[PET-OMAD-S (machine-learned potential)] Li2CaAg2P2 in R-3m: shear modulus (VRH average) = 30.88 GPa, VRH Young's modulus = 79.06 GPa, elastic stiffness coefficient c11 = 140.1 GPa, elastic stiffness coefficient c12 = 63.05 GPa, elastic stiffness coefficient c13 = 19.88 GPa, elastic stiffness coefficient c33 = 85.88 GPa
[PET-OMat-S (machine-learned potential)] rhombohedral Co₄NiPd₃ in #166: shear modulus (VRH average) = 81.74 GPa, VRH Young's modulus = 211.8 GPa, elastic stiffness coefficient c11 = 300.5 GPa, elastic stiffness coefficient c12 = 116.9 GPa, elastic stiffness coefficient c13 = 98.30 GPa, elastic stiffness coefficient c33 = 326.5 GPa
[PET-OMat-S (machine-learned potential)] orthorhombic Sr₂Fe₄GeP₃ in #38: shear modulus (VRH average) = 52.26 GPa, VRH Young's modulus = 126.4 GPa, Poisson's ratio (Voigt–Reuss–Hill average) = 0.209, longitudinal sound speed in the polycrystalline material = 5.054 km/s, polycrystalline transverse sound velocity = 3.063 km/s, elastic Debye temperature θD = 393.4 K
[PET-OMAD-S (machine-learned potential)] tetragonal Ba₄Mg₃Al in #123: shear modulus (VRH average) = 9.76 GPa, VRH Young's modulus = 24.87 GPa, elastic stiffness coefficient c11 = 24.76 GPa, elastic stiffness coefficient c12 = 14.27 GPa, elastic stiffness coefficient c13 = 16.12 GPa, elastic stiffness coefficient c33 = 22.66 GPa
[MACE-MPA-0 (machine-learned potential)] Au2CdGeTe4 in Amm2: shear modulus (VRH average) = 7.17 GPa, VRH Young's modulus = 20.18 GPa, Poisson's ratio (Voigt–Reuss–Hill average) = 0.407, longitudinal sound speed in the polycrystalline material = 2.595 km/s, polycrystalline transverse sound velocity = 1.028 km/s, elastic Debye temperature θD = 107.8 K
[PET-OMAD-S (machine-learned potential)] orthorhombic NbMoAgAl₅ in #25: shear modulus (VRH average) = 77.20 GPa, VRH Young's modulus = 193.2 GPa, Poisson's ratio (Voigt–Reuss–Hill average) = 0.251, longitudinal sound speed in the polycrystalline material = 6.331 km/s, polycrystalline transverse sound velocity = 3.650 km/s, elastic Debye temperature θD = 484.3 K
[SevenNet-l3i5+D3(BJ) (machine-learned potential)] trigonal HfSn₄Se₁₀ in #164: shear modulus (VRH average) = 16.57 GPa, VRH Young's modulus = 42.43 GPa, elastic stiffness coefficient c11 = 87.80 GPa, elastic stiffness coefficient c12 = 33.74 GPa, elastic stiffness coefficient c13 = 16.09 GPa, elastic stiffness coefficient c33 = 30.23 GPa
[GFN1-xTB (tight binding)] Rh7Si in Fm-3m: shear modulus (VRH average) = 92.92 GPa, VRH Young's modulus = 240.1 GPa, elastic stiffness coefficient c11 = 285.4 GPa, elastic stiffness coefficient c12 = 146.3 GPa, elastic stiffness coefficient c44 = 112.8 GPa, Poisson's ratio (Voigt–Reuss–Hill average) = 0.292
[PET-MAD-S 1.6+D3(BJ) (machine-learned potential)] trigonal HgZn₃S₃Te in #156: shear modulus (VRH average) = 23.07 GPa, VRH Young's modulus = 61.71 GPa, elastic stiffness coefficient c11 = 91.97 GPa, elastic stiffness coefficient c12 = 48.05 GPa, elastic stiffness coefficient c13 = 42.59 GPa, elastic stiffness coefficient c33 = 121.8 GPa
[EAM (force field)] hexagonal FeCo₄Pt in #191: shear modulus (VRH average) = 62.76 GPa, VRH Young's modulus = 171.1 GPa, elastic stiffness coefficient c11 = 342.1 GPa, elastic stiffness coefficient c12 = 183.9 GPa, elastic stiffness coefficient c13 = 112.5 GPa, elastic stiffness coefficient c33 = 379.4 GPa
[PET-OMAD-S (machine-learned potential)] rhombohedral CaZn₂Ga in #166: shear modulus (VRH average) = 30.76 GPa, VRH Young's modulus = 76.38 GPa, elastic stiffness coefficient c11 = 114.8 GPa, elastic stiffness coefficient c12 = 38.10 GPa, elastic stiffness coefficient c13 = 15.13 GPa, elastic stiffness coefficient c33 = 86.81 GPa
[DFT (LDA)] cubic LiZrRhSi in #216: shear modulus (VRH average) = 80.56 GPa, VRH Young's modulus = 208.3 GPa, elastic stiffness coefficient c11 = 233.1 GPa, elastic stiffness coefficient c12 = 134.6 GPa, elastic stiffness coefficient c44 = 112.0 GPa